We ran DFT-r2SCAN on an O atom (bonded to 1 In and 2 Ga; 3.62 Å from the defect) at an O vacancy holding one H (charge -1; as H on metal; the missing O was bonded to 3 In and 1 Zn; nearest metals Zn at 1.6 Å, In at 2.0 Å, In at 2.3 Å, In at 2.5 Å and Ga at 3.6 Å) in a-InGaZnO4 (remark: such values missed their lab check; a learned potential made the glass; metals trap two of the electrons, and in HSE06 such forms are almost never as stable as charge +1) and found that its C_Q(¹⁷O) is 5.68 MHz and its asymmetry parameter η of the electric field gradient tensor is 0.52.